First-principles data

## HfZrSSe3, atomically thin sheet
PBEsol results
electron affinity: 5.18 eV

## MoRh5Ga4 (P4/mmm), (101) facet, d_slab = 11.3 Å
PBEsol results
surface energy: 2.32 J/m²

## Li3AlGa2O6 (Cm), neutral oxygen-site vacancy (V_O) (site 2 of 4), 36 atoms per supercell, pure elements as reference
r2SCAN results
formation energy: 3.31 eV

## GeSi4C4Sn (Cm), neutral carbon antisite on the silicon site (C_Si) (4-fold site), 30 atoms per supercell, pure elements as reference
PET-MAD-S 1.6 (machine-learned potential) results
formation energy: 4.22 eV